Simulation summary

β-Ga2O3 in C2/m, Fe on Ga's site next to interstitial H, charge +1, spin 5/2, on the Ga site with 6 O at a mean 2.00 Å, about Cs symmetry, nucleus: O with 2 Ga at 1.84 to 1.96 Å and 1 Fe at 1.92 Å, 1.92 Å from the atom with the most spin, mean of 2 alike | PBEsol on HSE06 geometries | ¹⁷O A_iso: -13.2 MHz | b(¹⁷O) in A∥ = a + 2b: -1.85 MHz | ¹⁷O nuclear quadrupole coupling e²Qq/h: 3.52 MHz | Voronoi atomic spin population ρ: 0.208 electrons